## amorphous SiO2 with a surface Si-CH3 density of 4.1 nm⁻², C atom (bonded to H, C and N; one of 2 alike) of intact adsorbed 1,3-dimethylimidazol-2-ylidene, at a coverage of 0.69/nm²
r2SCAN on r2SCAN+rVV10 geometries results
remark: one small patch, and a learned potential made the glass
Bader charge of C (ground state): 0.39 e
Bader charge of C (with the core hole, counting its charge): -0.80 e
adsorbate's gain of Bader electrons with the core hole (which overstates the charge transfer): 0.14

## clean Ru(0001), C atom (bonded to 3 H and N; one of 2 alike) of intact adsorbed HNMe2, at a coverage of 0.99/nm²
r2SCAN on r2SCAN+rVV10 geometries results
Bader charge of C (ground state): 0.28 e
Bader charge of C (with the core hole, counting its charge): -0.81 e
adsorbate's gain of Bader electrons with the core hole (which overstates the charge transfer): 0.40

## clean α-Al2O3(0001), C atom (in C4H10AlO; bonded to 3 H and Al, and to Al of the surface) of reacted AlMe2(OiPr) (split into C4H10AlO (on Al and O) and CH3 (on Al)), at a coverage of 0.73/nm²
r2SCAN on r2SCAN+rVV10 geometries results
remark: other products may be lower
Bader charge of C (ground state): -0.81 e
Bader charge of C (with the core hole, counting its charge): -1.40 e
adsorbate's gain of Bader electrons with the core hole (which overstates the charge transfer): 0.15

## clean Rh(111), C atom (bonded to H and 2 C, and to Rh of the surface; one of 2 alike) of intact adsorbed pyrrole, at a coverage of 1.01/nm²
r2SCAN on r2SCAN+rVV10 geometries results
Bader charge of C (ground state): -0.09 e
Bader charge of C (with the core hole, counting its charge): -1.15 e
adsorbate's gain of Bader electrons with the core hole (which overstates the charge transfer): 0.83

## bare Co(0001), C atom (in C4H10Al; bonded to 3 H and C; one of 2 alike) of reacted AlEt3 (split into C4H10Al (on Co) and C2H5 (on Co)), coverage 1.19 per nm²
r2SCAN on r2SCAN+rVV10 geometries results
remark: other products may be lower
Bader charge of C (ground state): 0.00 e
Bader charge of C (with the core hole, counting its charge): -1.09 e
adsorbate's gain of Bader electrons with the core hole (which overstates the charge transfer): 0.52
range of the initial-state C 1s shifts over the like atoms (highest less lowest): 0.31 eV

## HfO2(001) (monoclinic, hydroxylated, bridging OH at 7.6 nm⁻²), C atom (in C6H18HfN3; bonded to 3 H and N; one of 6 alike) of the adsorbed product of the step O-H* + Hf(NMe2)4 → O-Hf(NMe2)3* + HNMe2, at a coverage of 0.95/nm²
r2SCAN on r2SCAN+rVV10 geometries results
remark: the product may have lower forms
Bader charge of C (ground state): 0.39 e
Bader charge of C (with the core hole, counting its charge): -0.75 e
adsorbate's gain of Bader electrons with the core hole (which overstates the charge transfer): 0.15
range of the initial-state C 1s shifts over the like atoms (highest less lowest): 0.46 eV

## H-covered Si(100)-p(2×1) with all dimers doubly occupied (one H per dimer Si), C atom (in C10H24MoN3; bonded to 3 H and C; one of 6 alike) of the adsorbed product of the step Si-H* + Mo(NtBu)2(NMe2)2 → Si-Mo(NtBu)2(NMe2)* + HNMe2, at a coverage of 0.85/nm²
r2SCAN on r2SCAN+rVV10 geometries results
remark: the product may have lower forms
Bader charge of C (ground state): 0.01 e
Bader charge of C (with the core hole, counting its charge): -1.08 e
adsorbate's gain of Bader electrons with the core hole (which overstates the charge transfer): 0.16
range of the initial-state C 1s shifts over the like atoms (highest less lowest): 0.30 eV

## clean Mo(110), C atom (in CH3Al; bonded to 3 H and Al) of the adsorbed product of the step AlMe2* → AlMe* + Me* (earlier: AlMe3 monomer dissociates at its bond to Me), at a coverage of 0.89/nm²
r2SCAN on r2SCAN+rVV10 geometries results
remark: the product may have lower forms; a charge-transfer final state, so the main line may lie higher
Bader charge of C (with the core hole, counting its charge): -1.36 e
adsorbate's gain of Bader electrons with the core hole (which overstates the charge transfer): 0.95

## Ir(111) surface with a 1/4 ML (2×2) oxygen overlayer in fcc hollow sites, C atom (in C2H5; bonded to 3 H and C) of reacted AlEt3 (split into C4H10Al (on Ir and O) and C2H5 (on O)), at a coverage of 0.98/nm²
r2SCAN on r2SCAN+rVV10 geometries results
remark: other products may be lower
Bader charge of C (ground state): 0.06 e
Bader charge of C (with the core hole, counting its charge): -1.10 e
adsorbate's gain of Bader electrons with the core hole (which overstates the charge transfer): 0.43

## gaseous carbon tetrachloride (CCl4), C atom (bonded to 4 Cl), one molecule in free space
r2SCAN on r2SCAN+rVV10 geometries results
Bader charge of C (ground state): 0.54 e
Bader charge of C (with the core hole, counting its charge): -0.21 e

## clean W(110), C atom (in C8H13Pt; bonded to 3 H and Pt) of reacted Pt(MeCp)Me3 (split into C8H13Pt (on W) and CH3 (on W)), at a coverage of 0.88/nm²
r2SCAN on r2SCAN+rVV10 geometries results
remark: other products may be lower
Bader charge of C (ground state): -0.16 e
Bader charge of C (with the core hole, counting its charge): -1.08 e
adsorbate's gain of Bader electrons with the core hole (which overstates the charge transfer): 0.81

## clean RuAl(110), C atom (in CH3; bonded to 3 H, and to 2 Ru of the surface) of reacted SiMe3(NHSiMe3) (split into C5H16NSi2 (on Ru) and CH3 (on Ru)), at a coverage of 1.00/nm²
r2SCAN on r2SCAN+rVV10 geometries results
remark: other products may be lower
Bader charge of C (ground state): -0.32 e
Bader charge of C (with the core hole, counting its charge): -1.11 e
adsorbate's gain of Bader electrons with the core hole (which overstates the charge transfer): 0.74

## pristine NiSi(010) in the Pnma setting with b as the smallest lattice parameter, C atom (bonded to H, 2 C and Co; one of 2 alike) of intact adsorbed CoCp(CO)2, at a coverage of 0.89/nm²
r2SCAN on r2SCAN+rVV10 geometries results
remark: the thin slab distorts; the surface is metastable, as it has a lower form; partly dissociated, with a bond stretched by over 18%; a bond of the surface opens
Bader charge of C (ground state): -0.19 e
Bader charge of C (with the core hole, counting its charge): -1.14 e
adsorbate's gain of Bader electrons with the core hole (which overstates the charge transfer): 0.85
range of the initial-state C 1s shifts over the like atoms (highest less lowest): 0.24 eV

## hydroxylated wz-ZnO(0001) (5.6 μ-OH nm⁻²), C atom (in C5H7O2; bonded to O and 2 C; one of 2 alike) of reacted acetylacetone (enol) (split into C5H7O2 (on Zn) and H (on O)), at a coverage of 0.92/nm²
r2SCAN on r2SCAN+rVV10 geometries results
remark: the slab has an unscreened polarization field; other products may be lower
Bader charge of C (ground state): 0.74 e

## (0001) surface of β-Si3N4 with NH2 and NH coverages of 6.0 and 6.0 nm⁻², C atom (in C10H14IrO4; bonded to 3 H and C; one of 4 alike) of the adsorbed product of the step N-H* + Ir(acac)3 → N-Ir(acac)2* + Hacac, at a coverage of 0.67/nm²
r2SCAN on r2SCAN+rVV10 geometries results
remark: the product may have lower forms
Bader charge of C (ground state): 0.04 e
Bader charge of C (with the core hole, counting its charge): -1.10 e
adsorbate's gain of Bader electrons with the core hole (which overstates the charge transfer): 0.18
range of the initial-state C 1s shifts over the like atoms (highest less lowest): 0.30 eV

## bare NiAl(110), C atom (bonded to 3 H and C; one of 4 alike) of intact adsorbed SiH3(NiPr2), coverage 1.08 per nm²
r2SCAN on r2SCAN+rVV10 geometries results
remark: partly dissociated, with a bond stretched by over 18%
Bader charge of C (ground state): -0.03 e
range of the initial-state C 1s shifts over the like atoms (highest less lowest): 0.23 eV